When K6O3F (P21/m, No. 11) is calculated with hybrid DFT (HSE06), the calculated bandgap Eg for a single spin orientation is 3.50 eV.
We ran r2SCAN+rVV10 on CuGa2Te4 (P-42m) and found that its mean Cu Bader volume is 16.8 Å³, its mean Ga Bader volume is 17.8 Å³ and its mean Te Bader volume is 37.4 Å³.